Formula; System; Functional; Remark; Result
an NbOI2-type monolayer of TiOI2; in a form with the cell's two metals shifted opposite ways, on the polar form's lattice; PBEsol; "not checked against measurements; rough, as the gap is nearly or fully closed; the gap closes away from the polar form, so it's sensitive to the k-mesh"; energy relative to the polar phase 5.53 meV per 8-atom cell
unfunctionalized MgO(100); ordered monolayer of the thiol C8H18S (R-SH → RS* + H*, R = octyl, H* on a surface anion), areal density 3.25 nm⁻², 2-molecule supercell; rev-vdW-DF2; "this kind of calculation missed its lab check; such changes were mostly too negative; protons moved, so the layer isn't quite the equation's product"; work function change upon coating (vacuum level shift, no band bending) 0.86 eV
uncovered (111) face of iridium; "C atom (bonded to 2 H, N and C; one of 2 alike) of intact adsorbed HNEt2, adsorbate coverage of 0.98 per nm²"; RPBE ΔSCF on r2SCAN+rVV10 geometries; not checked against measurements; core-level C 1s binding-energy shift (relative to C bonded to 2 H, N and C in gaseous HNEt2, after adding the adsorbate-free surface's work function) -0.46 eV
silicon-rich hydrogenated amorphous silicon nitride (SiN:H) with 13% H (modelled as Si52N56H16); one N2 molecule; r2SCAN+rVV10; "not checked against measurements; the glass is a bond-switching model; for the intact gas, which may also react with the glass"; "solution energy at the most stable site (relative to the free gas, negative if bound, median of 5 cells) -0.01 eV; solution energy E_sol including ZPE at the lowest-energy site (vs. the free gas, negative = bound, median of 5 cells) 0.03 eV"